DFT results

When an Ag-for-Ga substitution (Ag_Ga) in InGaZnO4 (space group P2/m, monoclinic) (Ga and Zn ordered in rows, charge -2, atom: O with 1 Ga at 1.81 Å, 2 Zn at 1.90 to 2.05 Å and 1 Ag at 2.29 Å, 2.3 Å from the defect) is calculated with PBEsol ΔSCF on r2SCAN geometries (remark: such values missed their lab check), the ΔEB(O 1s) relative to the same site in the perfect lattice is -1.40 eV and the O 1s core-level binding energy shift relative to the average over O sites in the perfect crystal is -1.13 eV.